Computed values

We ran r2SCAN meta-GGA on an ordered substitutional alloy with Cd occupying 1/8 of the Ga sites in GaN in P6₃mc, no. 186 (wurtzite structure, neutral Ga7CdN8 cell of symmetry P3m1, in shear on (10-10) along [-12-10], other stresses relaxed) (remark: run without spin, though a magnetic state lies lower at the highest stress) and found that its separation of the gallium–nitrogen neighbours most extended by the load when sheared to 17.5% strain is 2.029 Å, its separation of the gallium–nitrogen neighbours most extended by the load when sheared to 21% strain is 2.044 Å, its separation of the gallium–nitrogen neighbours most extended by the load when sheared to 24.5% strain is 2.061 Å and its separation of the gallium–nitrogen neighbours most extended by the load when sheared to 28% strain is 2.088 Å.